Computed values

According to DFT (PBEsol), CaAgInSi2 (space group I-4m2) has a V/N of 20.4 Å³/atom. At the DFT (r2SCAN) level, Pt3TaSc2 (space group Immm) (remark: without LO-TO splitting) shows an ω_max(Γ) of 229 cm-1. At the PET-OMat-S (machine-learned potential) level, ZnCdMg2O4 (space group P3m1) shows an elastic modulus C44 of 35.86 GPa, a polycrystalline Poisson's ratio ν (Hill average) of 0.344, a longitudinal wave velocity of the polycrystalline aggregate of 5.965 km/s, a polycrystalline transverse sound velocity of 2.911 km/s and an elastic Debye temperature θD of 410.0 K. At the DFT (r2SCAN) level, Sn3Co6V2Ti (space group Immm) (pressurized to 4 GPa) shows a largest Sn–ligand distance in the first coordination shell of 2.596 angstrom and a volume change of -2.050 %. At the rVV10 level, NiPtO4 (space group C2/m) shows a frequency of the lowest Γ-point optical mode (negative values denote imaginary frequencies) of 184.8 cm-1. At the DFT (PBEsol) level, Nb2PdC (space group R-3m) shows a V/N of 14.1 Å³/atom. At the r2SCAN+SOC level, AlMo2 (space group Fmmm) shows a V/N of 15.4 Å³/atom. According to DFT (PBEsol), Al2ZnTe4 (space group P-42m) has a calculated electronic band gap of 1.45 eV. At the DFT (r2SCAN) level, BaSr4N2Se2 (space group C2/m) shows a conduction-band effective mass of 0.29 m_0. According to DFT (PBEsol), Sr3MgN (space group Pm-3m) has an electrical resistivity at 300 K of 34.0 μΩ-cm. At the rVV10 level, HfZrPtS6 (space group P3m1) (+1.5% biaxial strain in the (0001) plane) (remark: without LO-TO splitting) shows an ω_max(Γ) of 324 cm-1. At the PET-MAD-S 1.6 (machine-learned potential) level, GaIn6P7 (space group R3m) shows a GH of 31.56 GPa, an E_Hill of 81.65 GPa, an elastic modulus C11 of 114.2 GPa, an elastic modulus C12 of 44.26 GPa, an elastic modulus C13 of 37.40 GPa and an elastic modulus C33 of 126.9 GPa.